According to PET-OMat-S (machine-learned potential), Sn2PbSi5 in Cmm2 (biaxially strained by +2% in the (001) plane) has a cell volume per atom of 26.7 Å³/atom.
According to WC, ordered Al0.5In0.5N in R-3m (remark: doubtful) has an effective mass of electrons of 0.19 mₑ.
According to DFT (PBE), MgMnSe2 in Cm has a theoretical VBM–CBM gap of 0.88 eV.
According to DFT (PBE), Cu2InScO4 in P312 has a ΔHf of -1.73 eV/atom.
At the GW (G0W0 from PBE) level, wurtzite GeC in P63mc (started as wurtzite) shows a theoretical VBM–CBM gap of 3.13 eV.
At the SevenNet-l3i5 (machine-learned potential) level, NbRuCo3Cu3 in P-4m2 shows an elastic tensor component C44 of 53.85 GPa.
At the B3LYP level, cesium telluride in P6_3/mmc shows a theoretical direct band gap of 3.156 eV. Experimentally, Cs2Te (Pnma) has a band gap of 3.3 eV.
At the DFT (PBEsol) level, Ga6PAs5 in P3m1 (biaxially strained by +1.2% in the (10-10) plane) shows a mh* (harmonic average over directions) of 0.081 mₑ, a strain energy of 2.814 meV atom⁻¹ and a mean in-plane stress σ∥ (positive = tensile) of 1.796 GPa.
At the DFT (PBEsol) level, Fe4GaAlB4 in Cmmm (magnetic moments reversed on every other (001) plane) shows a D(E) averaged from about 0.2 eV below to about 0.2 eV above EF of 0.596 states/eV per atom and a largest atomic spin magnetic moment of 1.326 Bohr magnetons.
According to HSE03, Zn6As3BrCl2 in P31m has a theoretical VBM–CBM gap of 0.00 eV.
According to DFT (LDA), SnGe7Se8 in Cm (+2.4% biaxial strain in the (001) plane) has a mh* (harmonic average over directions) of 0.408 mₑ, a strain energy of 8.027 meV atom⁻¹ and a mean in-plane stress σ∥ (positive = tensile) of 2.264 GPa.
According to DFT (PBE), Mn3Co3Sn2 in P-4m2 (biaxially strained by -1.6% in the (001) plane) has a net spin moment of 1.52 μ_B/atom.
At the DFT (PBE) level, GeSi2O6 in C2 (biaxially strained by -0.75% in the (100) plane) shows a lattice parameter along the a axis of 8.840 Å, a unit-cell edge length b of 4.962 Å, a unit cell dimension c of 5.544 Å, a ρ of 3.070 g/cc, a mean NN distance of 1.655 Å and a minimum distance from Si to its nearest neighbors of 1.638 Å.
According to revPBE, BST50 in P4/mmm (biaxially strained by +1.2% in the (100) plane) has a cell volume per atom of 13.0 Å³/atom.
According to DFT (PBE), CsReS4 in I4_1/amd has a mh* (harmonic average over directions) of 1.154 mₑ.
At the DFT (PBE) level, α-cristobalite silica in P4_12_12 (P = 6 GPa) shows an effective mass of electrons of 0.50 mₑ. Experiment gives SiO2 (amorphous) an electron mass of 0.5 m_e (film, tunnelling effective mass, thermally grown thin oxide, Fowler-Nordheim tunnelling).